DFT results

HSE06 (relaxed in HSE06) predicts that vacant O site in amorphous Ga–Zn oxide (Ga:Zn = 1:5) (150-atom sample no. 6, Fermi level at the conduction band minimum, against ½O2) (remark: a learned potential made the glass; not checked against measurements) has a formation energy of the most favorable site in the +2 charge state of 2.27 eV.